Simulation summary

| Crystal | Space group | System | Theory | Remark | Result |
|---|---|---|---|---|---|
| ZnInGaO4 | R3m | Al_i | DFT (r2SCAN) | the guest may have taken a host atom's site | nearest-neighbour Al–O distance, charge state +3 1.76 Å |
| HfO2 | P42/nmc | interstitial Al | DD-RSH-CAM | this charge state isn't settled | nearest-neighbour Al–O distance, charge state +3 1.84 Å; nearest-neighbour Al–O distance, charge state +2 1.82 Å; nearest-neighbour Al–O distance, charge state +1 1.82 Å |
| Pb2ZrTiO6 | R3m | Al_Zr | DFT (r2SCAN) | - | nearest-neighbour Al–O distance, charge state +1 1.80 Å; off-centre displacement of the Al atom at charge +1 0.40 Å; nearest-neighbour Al–O distance, charge state -1 1.87 Å; off-centre displacement of the Al atom at charge -1 0.16 Å |
| rhombohedral BaTiO3 | - | Al_i | DFT (r2SCAN) | - | nearest-neighbour Al–O distance, charge state +3 1.78 Å; nearest-neighbour Al–O distance, charge state +2 1.79 Å |
| HfZrO4 | P-1 | Al_Hf, ordered alloy | hybrid DFT (HSE06) | - | nearest-neighbour Al–O distance, charge state +1 1.81 Å; off-centre displacement of the Al atom at charge +1 0.46 Å; nearest-neighbour Al–O distance, charge state -1 1.86 Å; off-centre displacement of the Al atom at charge -1 0.24 Å |
| cubic Dy2O3 | - | Al_Dy, 8a site, CN = 6 (O), d_avg = 2.28 Å | DD-RSH-CAM | this charge state isn't settled | nearest-neighbour Al–O distance, charge state 0 2.01 Å; off-centre displacement of the Al atom at charge 0 0.00 Å; nearest-neighbour Al–O distance, charge state -1 2.00 Å; off-centre displacement of the Al atom at charge -1 0.00 Å; nearest-neighbour Al–O distance, charge state -2 1.81 Å; off-centre displacement of the Al atom at charge -2 1.25 Å |
| monoclinic Ga2O3 | - | Al_Ga, Wyckoff position 4i, 4-fold coordinated by O, average bond length 1.85 Å | DFT (r2SCAN) | this charge state isn't settled | nearest-neighbour Al–O distance, charge state +1 1.74 Å; off-centre displacement of the Al atom at charge +1 0.16 Å |
| ZrSiO4 | I41/amd | Al_Zr | DD-RSH-CAM | - | nearest-neighbour Al–O distance, charge state +1 1.84 Å; off-centre displacement of the Al atom at charge +1 0.49 Å; nearest-neighbour Al–O distance, charge state -1 1.97 Å; off-centre displacement of the Al atom at charge -1 0.35 Å |